First-principles data

rev-vdW-DF2//r2SCAN+rVV10 predicts that the reaction AsH3(g) + Cl* → AsH2* + HCl(g) (exchange with a surface group; the molecule's H atom bonds to the surface group's Cl atom, and the rest of the molecule stays on the surface) at a surface In atom on otherwise unpassivated InAs(110) surface (a neighbouring As bears H, 1.57 nm² cell) (remark: not checked against measurements) has an adsorption energy before reaction (negative if bound) of -0.46 eV and an overall reaction energy, from separated reactants to separated products of 0.73 eV. PBEsol ΔSCF on r2SCAN+rVV10 geometries gives a C atom (in C4H9O; bonded to 3 H and C; one of 3 alike) of reacted Hf(OtBu)4 (split into C12H27HfO3 (on O) and C4H9O (on Mo)) on Mo(110), with half a layer of O in threefold hollows (2×1) (coverage 0.55 per nm²) (remark: not checked against measurements; other products may be lower) a core-level C 1s binding-energy shift (relative to C bonded to 3 H and C in gaseous Hf(OtBu)4, after adding the adsorbate-free surface's work function) of -0.65 eV. PBEsol predicts that a single Nb adatom at a B step (with a triangular microfacet) of Pd(111) (remark: the adatom is metastable, as it's lower once it enters or rearranges the surface; the program warned about an electronic state) has a relative energy of the lower-edge step site (terrace = 0) of -1.476 eV. harmonic transition-state theory on rev-vdW-DF2 gives the reaction Al(dmap)Cl2* → Al(dmap)Cl* + Cl* on Al-terminated Ni2Al3(10-11) (dmap: 1-dimethylamino-2-propoxide) (remark: this method missed its lab check on barriers) a log10 k_fwd (s⁻¹) at 200 °C of 12.1, a log10 k_fwd (s⁻¹) at 300 °C of 12.2, a log10 k_fwd (s⁻¹) at 400 °C of 12.2, a log10 of the reverse reaction rate per site in s⁻¹ at unit coverages and 300 °C of 8.4 and a log₁₀ of the surface reaction probability per collision from the gas phase at 300 °C of 0.0. rev-vdW-DF2 predicts that an interstitial F atom beneath the Ru(10-11) surface (1.5 F atoms/nm², most stable site 2.15 to 4.3 Å deep) (remark: metastable, as a structure with a displaced host atom lies lower) has a frozen-host frequency of the lowest-lying of the three vibrational modes of the fluorine atom of 440 cm^-1, a wavenumber ν̃ of the second highest of three localised fluorine vibrations in a static lattice of 462 cm^-1 and a frozen-host frequency of the hardest of the three vibrational modes of the fluorine atom of 566 cm^-1. r2SCAN predicts that one impact of a neutral 50 eV Xe atom on fluorinated monoclinic HfO2(-111) with 18.3 × 10¹⁴ F atoms/cm² (incident along the normal, aimed at a point 0.1 Å from the highest Hf atom, on a line that passes 0.54 Å from F 1.8 Å above the top and 0.10 Å from Hf at the top, slab at 0 K) (remark: not checked against measurements; a longer run might end differently; one trajectory, not a mean; too near zero to tell its sign) has an E_final − E_initial (relaxed slab + outgoing species at rest vs. untouched slab + free projectile) of 1.34 eV. r2SCAN on HSE06 geometries predicts that the titanium–silicon complex (TiZr–SiZr) in monoclinic ZrO2 (charge +1, spin 1/2, about C1 symmetry, nucleus: O with 3 Zr at 2.03 to 2.21 Å, 2.79 Å from the atom with the most spin) (remark: a lower, rearranged state exists) has an e²qQ/h for ¹⁷O of -0.46 MHz and a spin density integrated over the atom's Voronoi cell of 0.030 electrons. r2SCAN gives the carbon–vacancy pair moving on the oxygen sublattice in theta-Al2O3 (path: the lowest for long-range travel along one line, charge 0) (remark: depends on the cell's size; not checked against measurements) a lowest principal value of the elastic dipole difference, saddle point minus orientation-averaged ground state (positive = expansive) of -40.6 eV, a ΔP_2 (ΔP_1 ≤ ΔP_2 ≤ ΔP_3), principal values of the saddle-point elastic dipole minus the orientation-averaged ground-state dipole, positive = expansive of 1.6 eV and a ΔP_max, largest principal elastic dipole of the transition state after subtracting the orientation-averaged ground-state dipole (positive for dilatation of the crystal) of 56.9 eV. ωB97M-V/SMD//B3LYP-D4 gives H3PO4-induced B–O bond rupture in aqueous solution for the borosilicate glass model B(OH)2-OSi(OH)3 (1 further explicit water, etchant at 1 mol/L, associative path) (remark: this method missed its lab check; the change with temperature is unreliable) a ΔG‡(80 °C, largest rise from reactants or any earlier minimum) of 61.6 kJ mol⁻¹, a lg(k/s⁻¹) per bond from Eyring theory at 80 °C and c(etchant) = 1 mol/L of 3.8, a ΔG‡(160 °C, largest rise from reactants or any earlier minimum) of 78.7 kJ mol⁻¹ and a lg(k/s⁻¹) per bond from Eyring theory at 160 °C and c(etchant) = 1 mol/L of 3.5. PBEsol gives rhenium replacing iridium at the pure edge (1/2)⟨110⟩ dislocation in cubic Ir (space group Fm-3m) (Burgers vector 1/2⟨110⟩, line along ⟨112⟩, glide plane (111), one defect per 9.4 Å of line) a Re nearest-neighbour distance at the dislocation core of 2.58 Å, a Löwdin atomic charge of Re at the dislocation core of 0.22 e, a distance from the dislocation core center to the most stable site of 1.3 Å and a Voronoi excess volume of its most favourable core site before segregation of 5.8 %. RPBE predicts that cubic AlN (space group F-43m) (in tension along [100], other stresses relaxed) has a tensile Cauchy stress σ at a strain of 1% of 1.84 GPa, a tensile Cauchy stress σ at a strain of 2.5% of 4.83 GPa, a tensile Cauchy stress σ at a strain of 5% of 10.4 GPa, a tensile Cauchy stress σ at a strain of 7.5% of 16.5 GPa, a tensile Cauchy stress σ at a strain of 10% of 23.0 GPa and a tensile Cauchy stress σ at a strain of 12.5% of 29.9 GPa. r2SCAN+rVV10 predicts that tetragonal HfO2:Si,Ti (P42/nmc, 6.25% Si and 6.25% Ti relative to all cations) (stress-free, one quasi-random Hf28Si2Ti2O64 cell) (remark: the tetragonal cell is distorted, and is tetragonal only on average) has an average effective coordination number of Si of 4.0, a d_mean(Si), bond length of 1.659 Å, an average effective coordination number of Hf of 6.3, a d_mean(Hf), bond length of 2.115 Å, an average effective coordination number of Ti of 5.8 and a d_mean(Ti), bond length of 1.991 Å. DD-PBE0 on HSE06 geometries predicts that the tantalum–aluminum complex (TaHf–AlZr) in ordered Hf0.5Zr0.5O2 (space group Pc) (polar orthorhombic phase, Hf and Zr in alternate (001) planes, charge -1, spin 1/2, about C1 symmetry, nucleus: Hf with 7 O at 2.09 to 2.32 Å, 3.42 Å from the atom with the most spin) has a spin density integrated over the atom's Voronoi cell of 0.009 electrons. HSE06 gives the nitrogen–beryllium complex (NB–BeB) in h-BN (at the measured lattice, charge 0, spin 1/2, about Cs symmetry, nucleus: N with 1 N at 1.40 Å and 2 B at 1.46 to 1.51 Å, 1.4 Å from the atom with the most spin) an isotropic part of the nitrogen-14 hyperfine tensor of -0.41 MHz, a dipolar hyperfine coupling T of ¹⁴N (A∥ = A_iso + 2T) of 4.91 MHz, a quadrupolar coupling constant C_Q for nitrogen-14 of 5.64 MHz, an asymmetry parameter of the electric-field-gradient (EFG) tensor of 0.27, a spin density integrated over the atom's Voronoi cell of 0.076 electrons and a PAW-sphere p spin population of the atom of 0.041 electrons. r2SCAN+rVV10 on rev-vdW-DF2 geometries predicts that an ordered monolayer of the sulfonic acid C8H18O3S (R-SO3H → RSO3* + ½ H2, R = octyl) on clean RuAl(110) surface (remark: this kind of calculation missed its lab check; r2SCAN+rVV10's magnetism here may be an artefact) has a grafting density σ with the lower energy per molecule (tested at 3.19 and 3.99) of 3.99 molecules/nm². PBEsol on rescaled r2SCAN geometries predicts that decohesion at a (111) layer of palladium atoms substituting for cobalt in cubic CoSi2 (space group Fm-3m) (fluorite-type structure, 2.05 Pd per nm² or 1 per 4 primitive cells of the plane, neutral cell, cut between atomic planes 1.53 Å apart, with Si outermost on both sides) (remark: not checked against measurements) has a change in unrelaxed cleavage energy per Pd atom with respect to the pristine crystal of -0.58 eV, an ideal cleavage strength (rigid separation, estimated at the opening where the r2SCAN stress peaks) of 27.6 GPa and a relative change in peak traction compared with the pure crystal, estimated at the r2SCAN peak opening of -5.3 %. r2SCAN + Landauer transport gives Ni substituting for Si at the (113) twin boundary in C54 TiSi2 (2.79 solute atoms per nm², with a the shortest axis and c the longest) (remark: this method missed its lab check on pure metals' clean boundaries; the solute changed the boundary's structure; may not be converged) an increase in resistance-area product over the clean boundary of -0.060 fΩ m², a RA product of 1.61 fΩ m², a mean electron reflection probability of 49.2 % and a Landauer conductance divided by cross-sectional area of 0.3049 ×10¹⁵ S/m². r2SCAN+rVV10//rev-vdW-DF2 gives the surface reaction CH3CH2I(ads) → CH3CHI(ads) + H(ads) on Cp-covered Rh(111) (1.9 Cp nm⁻²) (1.57 nm² cell) (remark: the same calculation in rev-vdW-DF2 missed its lab check on clean surfaces' barriers; any barrier to entering the layer is left out; only an estimate, as no saddle converged; the slab's lower magnetic state isn't used; a reactant or product has no intact minimum; further bonds break past the saddle) a transition-state level on the energy profile, with the gas-phase reactant as zero of -1.05 eV. r2SCAN gives a free-standing (101) nanofilm (thickness 2.88 nm) of tetragonal Al3Ti (space group I4/mmm) (D022 structure, 33 atomic layers, both faces Al-terminated and cut 0.87 Å above the next Al layer, 300 K, current along [1-1-1]) (remark: not checked against measurements) a Sharvin conductance per unit width with E_F shifted by -0.2 eV of 19.2 G₀/nm, a Sharvin conductance per unit width with E_F shifted by -0.1 eV of 17.3 G₀/nm, a Sharvin conductance per unit width with E_F shifted by +0.1 eV of 14.0 G₀/nm and a Sharvin conductance per unit width with E_F shifted by +0.2 eV of 11.8 G₀/nm. r2SCAN predicts that bulk BAs (F-43m) in which Zn substitutes for 6.25% of the B (N_Zn = 2.3×10²¹ cm⁻³) (periodic array of neutral dopants, at the undoped r2SCAN lattice, no spin-orbit coupling) (remark: the same calculation in HSE06 missed its lab check) has a calculated host band gap change from the same number of free holes alone (jellium countercharge, no dopant atoms) of 0.038 eV, a hole optical mass in the jellium-doped pure host at equal carrier density of 0.381 m₀ and an unscreened plasma energy of the pristine host with as many holes and a uniform compensating background charge of 2.87 eV. rev-vdW-DF2 predicts that ScCp2Cl adsorbed on Al/Sc-terminated Al3Sc(111) precovered with 15.3 Al per nm² (2.03 nm² cell) (remark: the surface itself rearranges; the layer rearranges into a higher form than its reference, and a lower one may exist) has a q_Bader(ads) of -0.31 e, an adsorption-induced work function shift Δφ of -0.26 eV and an upper end of the adsorbate's harmonic vibrational spectrum of 3153 cm^-1. r2SCAN on HSE06 geometries gives Sc on Si's site next to Sc on Si's site in 4H-SiC (space group P63mc) (4H polytype, charge -1, spin 1/2, on the quasi-cubic site of Si and the quasi-cubic site of Si, about C1 symmetry, nucleus: C with 4 Si at 1.89 to 1.92 Å, 3.02 Å from the atom with the most spin) (remark: in a test radical the isotropic part was over 25% off the all-electron value) a ¹³C isotropic hyperfine parameter a_iso of 10.6 MHz and a ¹³C anisotropic hyperfine parameter b (A∥ = a + 2b) of 3.91 MHz. r2SCAN predicts that V_In near the In0.5Ga0.5As/InP(001) interface, with the In0.5Ga0.5As pseudomorphic (5.1 Å into the In0.5Ga0.5As from interface 1, at a site bonded to 4 As) (remark: one site in one model; the same calculation in HSE06 missed its lab check) has an effective correlation energy U (negative for negative-U behavior), charge state -2 of 0.23 eV. PBEsol ΔSCF on HSE06 geometries predicts that a Hf atom (bonded to 6 O at 2.04 to 2.17 Å; 2.2 Å from the defect's centre; 6.2 Å into the monoclinic HfO2 from the other interface) at an O vacancy (charge +1; spin moment 1 μB; 5.9 Å into the monoclinic HfO2 from the interface) in a stack of amorphous SiO2 with a monoclinic HfO2(001) overlayer (remark: atoms' shifts narrowly missed their lab check; one small model of the interface; the mean of any spin-split line; includes a move of the unpaired electrons, which photoemission may not show; the frozen core made Hf's shifts 21% too large in test molecules) has a defect-induced shift in the Hf 4f binding energy of the same atom of 0.07 eV. rev-vdW-DF2 gives the surface reaction CH3CHCH2N(CH3)CH3* → CH3CHCHN(CH3)CH3* + H* over θ-CuAl2(101) (Al/Cu termination) a C-H bond length in the transition state (breaking bond) of 1.66 Å, an imaginary frequency of the transition state (magnitude, rigid slab) of 659 cm^-1, a net Bader charge of the adsorbate at the transition state of -0.62 e and a change in forward activation energy on including zero-point energy of -0.21 eV. HSE06 gives Ge on C's site next to N on C's site in C (space group Fd-3m) (charge 0, spin 1/2, about Cs symmetry, nucleus: C with 4 C at 1.49 to 1.55 Å, 1.49 Å from the atom with the most spin, mean of 2 alike) a principal ¹³C hyperfine coupling constant of smallest magnitude of -24.6 MHz, a ¹³C hyperfine tensor eigenvalue with the second-largest absolute value of -27.1 MHz, a largest-magnitude principal value of the ¹³C hyperfine tensor of -28.1 MHz and a core-polarization contribution to the ¹³C isotropic hyperfine coupling constant of 3.24 MHz. transition-state theory on rev-vdW-DF2//r2SCAN+rVV10 predicts that the reaction OH* + H* → H2O(g) (recombinative desorption) at an adatom and the nearest rest atom (N-H and Ga-OH) on N-adatom-decorated GaN(0001)-(2×2) covered with H apart from the reacting site (1.05 nm² cell) (remark: r2SCAN+rVV10 missed its lab check on barriers; the products lie above the transition state; the saddle may be that of another motion) has a log10 of the rate constant in s⁻¹ at 700 °C of 0.3, a log10 of the rate constant in s⁻¹ at 900 °C of 2.4 and a log10 of the rate constant in s⁻¹ at 1100 °C of 4.0. PBEsol ΔSCF on r2SCAN+rVV10 geometries gives an O atom (in C4FeO4; bonded to C; O-C 1.15 Å; one of 2 alike) of the adsorbed product of the step Fe(CO)5 → Fe(CO)4* + CO on α-cristobalite SiO2(101) with 4.9 single silanols per nm² (coverage 0.61 per nm²) (remark: its lab check passed, but had no case like this; the product may have lower forms; less sure, as electrons probably drifted into a level that the hole pulls down) an O 1s core-level binding energy (CLBE, from the surface's pre-adsorption vacuum level, aligned to one measured peak) of 538.59 eV and an O 1s chemical shift referenced to the substrate's own O 1s line of 0.65 eV. HSE06//r2SCAN+rVV10 predicts that GaAs(110) + 11.8 H/nm² (adsorbed on the bare surface) (1.35 nm² cell) (remark: a rebuilt layer, which a real surface needn't reach; r2SCAN+rVV10 missed its lab check on level shifts) has a change in vacuum level on surface modification, aligned to the potential in the slab interior of 0.24 eV. HSE06 predicts that Ru migration by the interstitial mechanism in wurtzite BeO (space group P63mc) (path: the lowest for long-range travel within one plane, charge +1) (remark: a rival form or path lies close; the supercell may bias an open shell's anisotropy; not checked against measurements) has a slope of migration energy vs. tensile biaxial strain in the (001) plane of -85 meV/%, a lowest (signed) strain coefficient of the migration energy among orientations, under uniaxial tension along [100] of -109 meV/% and a maximum strain derivative of the migration barrier over orientations, uniaxial stress along [100] (tensile strain positive) of 14 meV/%. r2SCAN gives an O atom (bonded to 2 Ga and 1 Zn; 1.93 Å from the defect) at interstitial H (charge -1; as a hydroxyl; nearest metals Zn at 2.6 Å, In at 2.7 Å, Ga at 2.8 Å, In at 2.9 Å and In at 2.9 Å) in amorphous InGaZnO_x (In/Ga/Zn molar ratio 5/1/6) (remark: not checked against measurements; a learned potential made the glass; it may ionize in a larger cell; metals trap two of the electrons, and in HSE06 such forms are almost never as stable as charge +1; without the cell's charged background, about 0.2 eV higher per unit of positive charge; with the core hole its sign may differ) an initial-state O 1s core-level binding energy shift relative to the O average in the defect-free film of 0.64 eV and an initial-state chemical shift of the O 1s XPS binding energy from the same atom's defect-free value of 0.24 eV. LAK on r2SCAN geometries predicts that an O atom (bonded to 1 Ga and 2 Zn; 3.06 Å from the defect) at an O vacancy holding one H (charge -1; as H on metal; the missing O was bonded to 3 Ga; nearest metals Ga at 1.5 Å, Ga at 2.0 Å, Zn at 2.7 Å, Ga at 2.8 Å and Zn at 3.4 Å) in amorphous Ga-Zn-O with Ga:Zn = 2:1 (remark: such values missed their lab check; a learned potential made the glass; metals trap two of the electrons) has a C_Q (e²qQ/h) of ¹⁷O of 4.18 MHz.